Calculated properties

Compound  System  Theory  Remark  Smallest principal static dielectric constant ε_s,min  Intermediate principal static dielectric constant  Largest principal zero-frequency dielectric constant
rutile TiO2 with 1 Y for Ti and 1 interstitial Li in 16 formula units  lowest arrangement found, stress-free, space group P1, the ideal rutile cell's axes a ≤ b, single domain at 0 K and fixed strain  LDA  the same calculation in r2SCAN+rVV10 missed its lab check; the rutile cell can't hold a distortion that may lower it; undoped rutile TiO2 comes out much too soft  98.9  163  220